Simulation summary

Sr2IrNiO6(100) surface (space group I4/m, #87), film 10.9 angstroms in thickness by GGA-PBEsol → E_vac − EF 4.95 eV
ScNiC2, (100) film, approx. thickness 8 Å, Co instead of the outermost Ni by r²SCAN → E_vac − EF 3.87 eV
SrCa8Pd6(11-20) surface (space group R-3, #148), film 8.6 angstroms in thickness by SCAN+rVV10 → E_vac − EF 3.00 eV
Cs2CrF6(110) surface (space group Fm-3m, #225), film 9.4 angstroms in thickness by GGA-PBEsol → E_vac − EF 5.65 eV